## Li2PaNpN4 (I-4m2)
r²SCAN results
Li–N nearest-neighbor distance: 2.21 Å
Np–N nearest-neighbor distance: 2.21 Å
Pa–N nearest-neighbor distance: 2.23 Å

## Ba3Mg2PuO9 (P-3m1, #164)
r²SCAN results
Pu–O nearest-neighbor distance: 2.00 Å
Mg–O nearest-neighbor distance: 2.04 Å
Ba–O nearest-neighbor distance: 2.78 Å